Simulation summary

Calculations on the vacancy-W pair (VO–WHf) in HZO in Pc, monoclinic (polar orthorhombic phase, Hf and Zr in alternate (001) planes, charge +1, spin 1/2, on the O site with 2 Hf and 2 Zr at a mean 2.19 Å, about C1 symmetry, nucleus: Zr with 7 O at 2.02 to 2.27 Å, 3.44 Å from the atom with the most spin) with DD-PBE0 on HSE06 geometries (remark: hardly checked against measurements for such a metal; the isotropic part is numerically unsure by about 3 MHz; the isotropic part lacks core polarization) yield an isotropic ⁹¹Zr hyperfine coupling a of -6.15 MHz. Calculations on the Y-F pair (YZr–FO) in monoclinic zirconia in P21/c, monoclinic (charge -1, spin 1/2, on the O site with 3 Zr at a mean 2.09 Å, about C1 symmetry, nucleus: Zr with 7 O at 2.06 to 2.25 Å, 3.4 Å from the atom with the most spin) with PBEsol on HSE06 geometries (remark: hardly checked against measurements for such a metal; much of the isotropic part may be the PAW potential's error; the isotropic part is numerically unsure by about 3 MHz; the orbital term is left out, and may be large; the isotropic part lacks core polarization) yield an isotropic ⁹¹Zr hyperfine coupling a of -1.21 MHz.